First-principles data

DFT (r2SCAN) run on PbSi6CGe6 (Cm) finished: formation enthalpy = 0.20 eV atom⁻¹
SevenNet-l3i5 (machine-learned potential) run on Au3Ag4Cu2In3 (P3m1) finished: formation enthalpy = 0.06 eV atom⁻¹
rVV10 run on MnIrO4 (P2/m) finished: formation enthalpy = -1.21 eV atom⁻¹
DFT (r2SCAN) run on Sc4RhLi2Ga (R-3m) finished: formation enthalpy = -0.48 eV atom⁻¹
SevenNet-l3i5 (machine-learned potential) run on ScAgIn2 (Fm-3m) finished: formation enthalpy = -0.21 eV atom⁻¹
DFT (r2SCAN) run on Sc2BiSe (R3m) finished: formation enthalpy = -1.25 eV atom⁻¹
DFT (r2SCAN) run on Ti2Ir (I4/mcm) finished: formation enthalpy = -0.66 eV atom⁻¹
DFT (r2SCAN) run on MnFeCo2Si2 (Pmc21) (remark: doubtful: it includes the strain energy of another functional's geometry) finished: formation enthalpy = -0.37 eV atom⁻¹